Computed values

With GGA-PBEsol, we obtain for Cu diffusion along the Σ7 (21-30)[0001] symmetric tilt grain boundary in hcp Ru (remark: the same calculation in r2SCAN missed its lab check) an energy of the segregated solute minus that at its most stable site in bulk Ru of -0.76 eV.